Calculated properties

Within WC+SOC, a zinc atom occupying a tin lattice site (Zn_Sn) in Cu3Au-type Pt3Sn (with 25% zinc) is found to have a density of states within about 0.4 eV of the Fermi level of 0.480 states/eV per atom. Within r²SCAN, an iron atom occupying a cobalt lattice site (Fe_Co) in tetragonal CoIn5Sc (P4/mmm) (on 1 of 4 sublattice sites) (remark: doubtful) is found to have a density of states within about 0.4 eV of the Fermi level of 0.424 states/eV per atom, a spin polarisation near the Fermi level of -2.42 %, a net spin moment of the cell of 1.216 μB and a largest spin moment on one atom of 2.396 μB. A hafnium atom occupying a niobium lattice site (Hf_Nb) (site 2 of 2) in trigonal Nb2PtS8Ti (P3m1) (on 1 of 8 sublattice sites) was studied in rVV10, where its density of states within about 0.4 eV of the Fermi level equals 0.394 states/eV per atom. Within r2SCAN+SOC, P substituting for Te in Nb5Te4 (I4/m) (1 in 12) is found to have a density of states within about 0.4 eV of the Fermi level of 0.566 states/eV per atom. Within GGA-PBEsol, C15b Laves phase Cu4MgSn is found to have a density of states within about 0.4 eV of the Fermi level of 0.209 states/eV per atom. A neutral missing gold atom (v_Au) in tetragonal AuCuIn4 (P4/mmm) (supercell of 24 atoms) was studied in LDA, where its density of states within about 0.4 eV of the Fermi level equals 0.365 states/eV per atom. A calcium atom occupying a neodymium lattice site (Ca_Nd) in tetragonal NdNi2P2 (I4/mmm) (on 1 of 5 sublattice sites) was studied in HSE, where its density of states within about 0.4 eV of the Fermi level equals 0.265 states/eV per atom, its spin polarisation near the Fermi level equals 0.57 %, its net spin moment of the cell equals 11.82 μB and its largest spin moment on one atom equals 3.004 μB. Within HSE, a zinc atom occupying a gallium lattice site (Zn_Ga) (next to 5 Ga) in tetragonal BaCoGa6 (P4/mmm) (with 4.17% zinc) is found to have a density of states within about 0.4 eV of the Fermi level of 0.348 states/eV per atom. A ruthenium atom occupying a chromium lattice site (Ru_Cr) in C15 Cr2Nb (on 1 of 16 sublattice sites) was studied in r2SCAN+rVV10, where its density of states within about 0.4 eV of the Fermi level equals 1.091 states/eV per atom. Within HSE, a neutral missing indium atom (v_In) in monoclinic AsBi2In2Sr2 (C2/m) (supercell of 28 atoms) is found to have a density of states within about 0.4 eV of the Fermi level of 0.278 states/eV per atom. A neutral missing niobium atom (v_Nb) in tetragonal NbZr2 (P4/nmm) (supercell of 24 atoms) was studied in SG4, where its density of states within about 0.4 eV of the Fermi level equals 1.437 states/eV per atom. A neutral missing tin atom (v_Sn) in orthorhombic PtSnTe (Pca21) (supercell of 24 atoms) was studied in r²SCAN (remark: doubtful: the average over energy may be far from the value at the Fermi level itself, and can even change the other way), where its density of states within about 0.4 eV of the Fermi level equals 0.248 states/eV per atom. Within r2SCAN+D3(BJ), V substituting for Mo in Ca2ScMoO6 (C2/m) (1 in 4) is found to have a density of states within about 0.4 eV of the Fermi level of 0.226 states/eV per atom, a spin polarisation near the Fermi level of 81.75 %, a net spin moment of the cell of 3 μB and a largest spin moment on one atom of 0.867 μB. Within LDA+SOC, delta-AuSn (P63/mmc) is found to have a density of states within about 0.4 eV of the Fermi level of 0.355 states/eV per atom. Within TM, an aluminum atom occupying a boron lattice site (Al_B) in rhombohedral B3Mo (R-3m) (on 1 of 24 sublattice sites) is found to have a density of states within about 0.4 eV of the Fermi level of 0.142 states/eV per atom. La4Zn3Ga (R-3m) was studied in LDA, where its density of states within about 0.4 eV of the Fermi level equals 0.897 states/eV per atom.